{"formula": "monoclinic (P21/c) Hf0.5Zr0.5O2", "case": "clamped to the polar phase's (111) plane at -1% biaxial strain, in its own lowest orientation, one quasi-random Hf16Zr16O64 cell", "xc": "r2SCAN+rVV10", "remark": "the monoclinic phase is strongly distorted", "average Bader charge per Hf atom [e]": 2.73, "average Bader charge per Zr atom [e]": 2.69, "average Bader charge per O atom [e]": -1.35}
{"formula": "HfO2 (Pca2₁)", "case": "in-plane lattice fixed to the polar phase's (101) plane at -2% biaxial strain, most stable orientation of this phase", "xc": "r2SCAN+rVV10", "average Bader charge per Hf atom [e]": 2.73, "average Bader charge per O atom [e]": -1.36}